We ran DFT (r2SCAN) on Hf5In3 (space group No. 193) and found that its lattice parameter a is 8.406 Å and its cell parameter along the c axis is 5.778 Å.